Task: estimate the r²SCAN on r²SCAN+rVV10 geometries result for a Cl atom (bonded to Al; accepting an H bond from O; one of 3 alike) of intact adsorbed AlCl3 on β-Si3N4(0001) slab terminated by 6.0 OH and 6.0 NH per square nanometer of surface (θ = 0.67 nm⁻²) (remark: the surface is metastable, as it has a lower form; a bond of the surface opens).
Answer: Bader effective charge of chlorine in the ground state -0.80 e, QTAIM charge of Cl in the presence of the core hole, including the hole's charge 0.02 e, change in adsorbate Bader electron population from the ground state to the core-hole state (overestimates electron transfer) 0.10 and full span of initial-state Cl 2p3/2 XPS shifts within the set of like atoms (highest − lowest) 0.55 eV

Task: estimate the RPBE//r²SCAN+rVV10 result for the etch step (*O)TiF3 + HF(g) + H2O(g) → *OH + H2O(g) + TiF4(g) (HF breaking the last Ti-O back bond, with H2O as the proton's relay; once the site has reacted with 2 HF; Ti in place of the reacting Si atom; the site also has a dative bond to *OH) on single-silanol-terminated (101) surface of α-cristobalite SiO2 with a hydroxyl density of 4.9 nm⁻² (supercell cross-section 1.63 nm²) (remark: r2SCAN+rVV10 missed its lab check on barriers; a higher saddle may lie on the way; the saddle covers only a later part of the step).
Answer: energy barrier from the adsorbed reactants to the transition state 1.24 eV, energy of the transition state with respect to the infinitely separated reactants 0.42 eV and overall activation barrier including desorption (largest uphill energy difference from any state to a later one) 1.24 eV

Task: estimate the r²SCAN result for lattice diffusion of Ge in Cu (remark: this method missed its lab check).
Answer: energy of substitutional Ge relative to the lowest-energy Ge configuration there 0.00 eV and energy of substitutional Ge paired with an Cu-site vacancy, relative to the lowest-energy Ge state there 0.95 eV

Task: estimate the r²SCAN result for a Ga atom (bonded to 4 O and 1 H; to 4 O without the defect; 1.74 Å from the defect) at interstitial H (charge -1; as H on metal; nearest metals Zn at 1.7 Å, Ga at 1.7 Å, Zn at 2.5 Å, Zn at 2.9 Å and Zn at 3.1 Å) in amorphous In-Ga-Zn-O (In:Ga:Zn = 1:3:6) (remark: such values missed their lab check; a learned potential made the glass; usually not the lowest form at this charge).
Answer: NQCC C_Q for Ga-71 15.6 MHz and electric field gradient asymmetry parameter 0.86

Q: What does DD-RSH-CAM give for interstitial Au in Al8SbAs7 (F-43m) (an ordered alloy) (remark: a lower state may be missing; spin-orbit coupling matters here, and is left out; less sure for a partly filled d or f shell; this method missed its lab check)?
A: The ε(+1/−1) − Ev is 1.39 eV and the Ec − ε(+1/−1) is 0.40 eV.

Q: What does r²SCAN on r²SCAN+rVV10 geometries give for an O atom (in C3NiO3; bonded to C; O-C 1.14 Å) of the adsorbed product of the step Ni(CO)4 → Ni(CO)3* + CO* on bare Ir(111) (coverage 0.98 per nm²) (remark: the product may have lower forms)?
A: The Bader effective charge of oxygen in the ground state is -1.10 e.

Q: What does HSE06 on r²SCAN geometries give for an O atom (neighbours Ga at 1.79 Å (which has 4 O), In at 2.09 Å (6 O), In at 2.17 Å (5 O); 2.4 Å from the defect) at interstitial H (charge -1; as H on metal; nearest metals In at 1.7 Å, In at 2.1 Å, In at 2.9 Å, Ga at 3.0 Å and In at 3.6 Å) in In-Ga-O in the amorphous phase (In:Ga at. ratio 3:1) (remark: such values missed their lab check; a learned potential made the glass; usually not the lowest form at this charge; includes a lasting rearrangement of the glass)?
A: The C_Q(¹⁷O) is 5.50 MHz and the electric field gradient asymmetry parameter is 0.56.

Q: What does HSE06 at r²SCAN's lattice give for C on O's site in HfO2 (Pca21) (charge +3, at a 4-fold site of O, C1 symmetry, local vibrational mode: the 2nd highest of 2, an asymmetric O-C-O stretch) (remark: its lab check passed, but had no case like this)?
A: The ω_harm is 1039 cm⁻¹.

Q: What does HSE06 on r²SCAN geometries give for a Zn atom (bonded to 4 O; 3.95 Å from the defect) at interstitial H (charge -1; as a hydroxyl; nearest metals Zn at 2.4 Å, Zn at 2.5 Å, Ga at 2.5 Å, In at 2.8 Å and Ga at 3.0 Å) in amorphous In-Ga-Zn-O (In:Ga:Zn = 2:1:3) (remark: such values missed their lab check; a learned potential made the glass; metals trap two of the electrons, and in HSE06 such forms are almost never as stable as charge +1; includes a lasting rearrangement of the glass)?
A: The ⁶⁷Zn C_Q is 19.0 MHz.

Q: What does BEEF-vdW on rev-vdW-DF2 geometries give for an ordered monolayer of the carboxylic acid C3H6O2 (R-COOH → RCOO* + ½ H2, R = ethyl) on adsorbate-free Au(111) surface (packing density 3.92 molecules/nm², 2 per supercell) (remark: this kind of calculation missed its lab check; such changes were mostly too negative; without the herringbone reconstruction)?
A: The Φ_coated − Φ_uncoated is -0.63 eV.

Q: What does optB88-vdW on rev-vdW-DF2 geometries give for an ordered monolayer of the phosphonic acid C2H7O3P (R-PO(OH)2 → RPO3H* + H*, R = ethyl, H* on a surface anion) on clean AlN(10-10) surface (packing density 2.59 molecules/nm², 2 per supercell) (remark: this kind of calculation missed its lab check; such changes were mostly too negative; protons moved, so the layer isn't quite the equation's product)?
A: The change in work function after coating, taken as the vacuum-level step with band bending neglected is 0.61 eV.

Task: estimate the rev-vdW-DF2 result for the reaction HMe-amd* → Me-amd* + H* on Al-terminated Ni2Al3(10-11) (HMe-amd: N,N'-dimethylacetamidine, Me-amd: N,N'-dimethylacetamidinate) (remark: not checked against measurements).
Answer: reaction energy for separately adsorbed reactants and products -0.52 eV

Q: What does r²SCAN+rVV10//rev-vdW-DF2 give for I loss from NbI5* to give NbI4* and I* on the Si-terminated (10-12) facet of NbSi2 already carrying 9.8 H adatoms per nm² (cell cross-section 1.53 nm^2) (remark: the same calculation in rev-vdW-DF2 missed its lab check on clean surfaces' barriers; the surface itself rearranges; the layer rearranges into a higher form than its reference, and a lower one may exist)?
A: The reaction barrier measured from the adsorbed reactant is 0.20 eV and the TS energy shift, covered minus clean surface, gas-referenced is 1.59 eV.

Q: What does r²SCAN+rVV10 on rescaled PBEsol geometries give for I atom adsorption on the (0001) surface of Ru (P63/mmc) (A-type step (close-packed, square microfacet) on the unreconstructed stepped (01-19) surface, terraces averaging 10.5 Å in width between alternating A- and B-type steps, I adsorbed in an hcp hollow at the terrace center, coordinated to 3 terrace Ru, 1 I per 8.1 Å of step length) (remark: not checked against measurements)?
A: The relative energy ΔE with respect to the most favorable terrace site is 0.06 eV.

Q: What does LAK on r²SCAN geometries give for a Ga atom (bonded to 4 O; to 5 O without the defect; 2.63 Å from the defect) at an O vacancy holding one H (charge -1; as H on metal; the missing O was bonded to 3 Ga; nearest metals Ga at 1.4 Å, Ga at 1.5 Å, Ga at 2.6 Å, Ga at 2.8 Å and Ga at 3.4 Å) in amorphous-phase Ga2O3 (remark: such values missed their lab check; a learned potential made the glass; the structure isn't a minimum in HSE06; metals trap two of the electrons)?
A: The NQCC C_Q for Ga-71 is 46.8 MHz.

Q: What does r²SCAN+rVV10 give for the band of the symmetric Mo-C stretch of CH3 bonded to three Mo (mixed with the rock of CH3 bonded to three Mo; one mode per cell) at the reacting site after the step GaMe3 → GaMe2* + Me* on bare Mo(110) (1.1 nm² cell) (remark: such values missed their lab check in r2SCAN+rVV10; the product may have lower forms)?
A: The harmonic vibrational wavenumber ν̃ is 423 cm⁻¹ and the harmonic wavenumber with deuterium substituted for hydrogen is 386 cm⁻¹.

Task: estimate the transition-state theory on HSE06-D3(BJ)//r²SCAN+rVV10 with a ωB97M-V cluster correction result for the reaction GeH3SiH3(g) + H* → GeH3* + SiH4(g) (exchange with a surface group; the molecule's Ge atom gives one of its own H atoms to the leaving group, and takes the surface's) at a surface Si atom on H-saturated Si(001)-(2×1) surface (slab area 2.36 nm² per cell) (remark: not checked against measurements).
Answer: log10 of the number of barrier crossings per second per free site from the gas at 1 Torr and 400 °C -7.0, log10 of the number of barrier crossings per second per free site from the gas at 1 Torr and 600 °C -4.8, log10 of the number of barrier crossings per second per free site from the gas at 1 Torr and 800 °C -3.3, log10 of the number of barrier crossings per second per free site from the gas at 1 Torr and 1000 °C -2.3, base-10 logarithm of the forward reaction rate constant (s⁻¹) from the adsorbed complex at 400 °C 0.6 and base-10 logarithm of the forward reaction rate constant (s⁻¹) from the adsorbed complex at 600 °C 3.5

Task: estimate the r²SCAN ΔSCF on r²SCAN+rVV10 geometries result for a C atom (bonded to 3 H and C; C-C 1.54 Å) of intact adsorbed Ta(NtBu)(NEt2)3 on bare, unpassivated (0001) surface of the α polymorph of Al2O3 (θ = 0.73 nm⁻²) (remark: its lab check passed, but had no case like this; partly dissociated, with a bond stretched by over 18%).
Answer: C 1s binding energy (referenced to the vacuum level of the adsorbate-free surface, calibrated to one measured line) 290.43 eV

Q: What does r²SCAN give for La diffusion via vacancies in ScAl (Pm-3m) (Sc-site species + V_Sc pair, chemical-potential range cut off by elemental precipitation or spontaneous vacancies, stability against other compounds not imposed) (remark: this method missed its lab check; the whole cell distorts, so it may depend on the cell's size; may not be converged with the cell's size; an upper bound; diffusion in real samples may be far faster)?
A: The Sc-rich activation energy for diffusion via equilibrium vacancies is 2.85 eV and the Al-rich activation energy for diffusion via equilibrium vacancies is 1.87 eV.

Q: What does r²SCAN give for Ga_Zn-doped cubic ZnS (F-43m) at 3.12% Zn-site occupancy (8.0×10^20 cm^-3) (periodically doped with neutral impurities, r2SCAN cell parameters from before doping, excluding SOC) (remark: not checked against measurements; its carriers are neither clearly free nor bound)?
A: The doping-induced valence band edge shift (aligned at the host cores) is -0.015 eV, the VBM spectral weight is 99 %, the Ga share of the VB edge is 0.2 % and the valence-band-edge spin splitting ΔEv (minority − majority) is 0.013 eV.

Q: What does r²SCAN give for Cl at the symmetric Σ17 [001] tilt grain boundary with (530) boundary plane in bcc W (replacing the least crowded tungsten atom, one solute atom for every 0.88 nm²) (remark: this method missed its lab check; the solute relaxes over 1 Å off that site)?
A: The dopant or impurity segregation energy, bulk W substitutional site as zero (negative if trapped) is -2.48 eV.

Q: What does RPBE on rescaled r²SCAN geometries give for one P atom captured by the Ta monovacancy in TaSi2 (P6222) (remark: not checked against measurements)?
A: The log10 of the vacancy-to-host-atom ratio at which half of the phosphorus is trapped at 100 °C is -41.4, the log10 of the vacancy-to-host-atom ratio at which half of the phosphorus is trapped at 400 °C is -23.6 and the log10 of the vacancy-to-host-atom ratio at which half of the phosphorus is trapped at 800 °C is -15.3.

Task: estimate the r²SCAN result for O at an interstitial site next to the vacancy in diamond-cubic Ge (Fd-3m) (μ_tot(q = 0) = 0 μB, μ_tot(q = -1) = 1 μB) (remark: depends on the cell's size).
Answer: mass-weighted lattice relaxation ΔQ between the 0 and -1 charge states 2.12 amu^½ Å and largest atomic displacement between the 0 and -1 charge states 0.09 angstrom

Task: estimate the PBEsol ΔSCF on r²SCAN geometries result for Y at the Zr position next to C at the O position in baddeleyite (ZrO2) (charge -1, on the O site with 4 Zr at 2.15 to 2.27 Å, atom: C with 1 O at 1.57 Å, 3 Zr at 2.09 to 2.32 Å and 1 Y at 2.44 Å, part of the defect) (remark: such values missed their lab check; less sure, as charge may have moved towards the hole).
Answer: C 1s core-level shift with respect to the carbon interstitial in the +4 charge state -8.80 eV